Mg4Ag4Zn7Ga (Immm), middle pair
functional: DFT (r2SCAN)
remark: doubtful
binding energy Eb of the defect pair (negative for attraction): 0.012 eV

GaIn3La3Zn8 (P1), dopants on nearby sites
functional: DFT (LDA)
remark: doubtful: it includes the strain energy of another functional's geometry
binding energy Eb of the defect pair (negative for attraction): 0.062 eV